First-principles data

Calculations on MoOCl2 adsorbed on Mo(321) with r²SCAN+rVV10//rev-vdW-DF2 (remark: the same calculation in rev-vdW-DF2 missed its lab check on binding energies; some starts fell apart, so it may be short-lived) yield a ΔG of adsorption at 200 °C and a pressure of 10 Pa, harmonic adsorbate model of -5.08 eV, a ΔG of adsorption at 300 °C and a pressure of 10 Pa, harmonic adsorbate model of -4.78 eV and a ΔG of adsorption at 400 °C and a pressure of 10 Pa, harmonic adsorbate model of -4.48 eV.